We ran LDA (VWN) on TiS2 (space group P63mc) and found that its DOS near EF (about ±0.2 eV) is 0.214 states/eV per atom.

We ran SCAN on Co2NbSi2 (space group I4/mmm, tetragonal) ((100) in-plane biaxial strain of +0.8%) and found that its DOS near EF (about ±0.2 eV) is 0.438 states/eV per atom.

When Hf2Sn (space group Cmmm, orthorhombic) (ε_biax = +2% in the (100) plane, all other strains zero) is calculated with LDA, the DOS near EF (about ±0.2 eV) is 0.678 states/eV per atom, the energy relative to the unstrained structure is 13.72 meV atom⁻¹ and the mean in-plane stress (negative in compression) is 5.050 GPa.

When MgPd5 (space group Cmmm, orthorhombic) (under an applied pressure of 1.5 GPa) is calculated with vdW-DF-cx, the DOS near EF (about ±0.2 eV) is 1.011 states/eV per atom.